DFT results

compound  symmetry  case  theory  remark  result
MgY2Au  P4/mmm  -  MACE-MPA-0 (machine-learned potential)  -  heat of formation -0.5 eV atom⁻¹
HfTiP  P4/nmm  -  DFT (r2SCAN)  -  length of lattice vector a 3.642 Å; unit-cell parameter c 7.227 Å; density ρ 8.915 g cm⁻³; average nearest-neighbor distance ⟨dNN⟩ 2.619 Å; avg. distance from Hf to its 5 NNs 2.705 Å
Pd3Sn  Pmmn  -  r2SCAN+rVV10  -  DOS near EF (about ±0.2 eV) 0.354 states/eV per atom
PtGaGe  F-43m  -  DFT (PBEsol)  -  DOS near EF (about ±0.4 eV) 0.316 states/eV per atom
Cu2AlBSe4  I-4  +1.5% strain applied along the [001] axis  hybrid DFT (HSE06)  -  calculated smallest direct gap 2.621 eV; E_strained − E_unstrained 0.921 meV per atom; uniaxial normal stress (compression negative) 1.029 GPa
PbSr3S4  P4/mmm  -  DFT (r2SCAN)  -  CBM effective mass 0.23 m_0
CaMn2NAs  Cmcm  -  hybrid DFT (HSE06)  not the ground state  total magnetic moment per atom 1.3 μB per atom
Sc2NbZn  P4/mmm  -  PET-MAD-S 1.6 (machine-learned potential)  -  atomic volume 20 Å³/atom
Zr2TaNbO8F2  P2  +2.25% biaxial strain in the (001) plane  PET-OMAD-S (machine-learned potential)  -  frequency of the lowest Γ-point optical mode (negative values denote imaginary frequencies) 97.11 cm-1
LuBiO2I2  P4mm  -  optB88-vdW  -  CBM effective mass 0.24 m_0
Fe5Ir  C2/m  -  hybrid DFT (HSE06)  -  total magnetic moment per atom 2.6 μB per atom
Si2Te  Cmcm  2 GPa  r2SCAN+rVV10  -  atomic volume 25 Å³/atom
Ba2Mg3Ge  R-3m  -  hybrid DFT (HSE06)  -  DOS near EF (about ±0.2 eV) 0.536 states/eV per atom
MgCdO2  R3m  (0001)-plane biaxial strain: +3.6%, cell clamped out of plane  PET-OMat-S (machine-learned potential)  -  E_strained − E_unstrained 23.17 meV per atom; ⟨σ∥⟩ (tension positive) 6.627 GPa
D03 Mg3La  -  -  DFT (PBEsol)  -  total EPC strength λ 0.285; electron MFP at 300 K 8.468 nm
AlZn3  R-3m  -  HISS  -  calculated energy band gap 0.0 eV
AlGa3P2Sb2  Pm  -  DFT (PBEsol)  -  heat of formation -0.2 eV atom⁻¹
Pt5Au  P4/mmm  -  hybrid DFT (HSE06)  without LO-TO splitting  top zone-centre optical mode 194 cm-1
Sr2Ag2AsPO8  Amm2  -  TPSS  doubtful: it includes the strain energy of another functional's geometry  alloy formation enthalpy from the Cmcm parent compounds SrAgAsO4 and SrAgPO4 4.077 meV per atom
Cu7Si  Fm-3m  -  DFT (PBEsol)  without LO-TO splitting  top zone-centre optical mode 288 cm-1
Ta2ZrTiN4  Cmmm  -  vdW-DF-C09  doubtful: the k-mesh, or the interpolation on it, may be too coarse  DOS near EF (about ±0.2 eV) 0.382 states/eV per atom
Li3VS3Se  R3m  -  MACE-MPA-0 (machine-learned potential)  -  atomic volume 28 Å³/atom
GeSnS2  Amm2  -  rVV10  -  heat of formation -0.5 eV atom⁻¹
gamma-CsPbI3  -  -  hybrid DFT (HSE06)  -  calculated smallest direct gap 3.307 eV
Sr2CuZnO4  P4/mmm  +1% (001) biaxial strain  DFT (r2SCAN)  -  length of lattice vector a 3.814 Å; unit-cell parameter c 8.845 Å; density ρ 4.750 g cm⁻³; average nearest-neighbor distance ⟨dNN⟩ 2.012 Å; minimum first-shell coordination distance d_min of Zn 1.751 Å; longest Zn bond length in the first coordination shell 1.751 Å
TlGaS2  I4/mcm  -  DFT (PBEsol)  -  atomic volume 24 Å³/atom
Zn4SeS2Te  Cm  -  hybrid DFT (HSE06)  -  calculated energy band gap 1.7 eV
Ca2LaTaO6  R-3  -  DFT (r2SCAN)  -  density ρ 5.698 g cm⁻³; average nearest-neighbor distance ⟨dNN⟩ 2.105 Å; length of lattice vector a 5.926 Å; unit-cell parameter c 14.26 Å; average La-site bond length (6 nearest neighbors) 2.406 Å
BaRhSbO6  P312  -  DFT (r2SCAN)  doubtful: the gap is so narrow that the bands may be inverted  CBM effective mass 2.73 m_0
CuAu-ordered InGaP2  P-4m2  +0.5% uniaxial strain along [001]  DFT (r2SCAN)  -  E_strained − E_unstrained 0.123 meV per atom; uniaxial normal stress (compression negative) 0.400 GPa
HfNb3N4  Pmmm  -  DFT (r2SCAN)  -  heat of formation -1.4 eV atom⁻¹
Hf4ZnGaC2  P-6m2  -  DFT (PBEsol)  -  heat of formation -0.7 eV atom⁻¹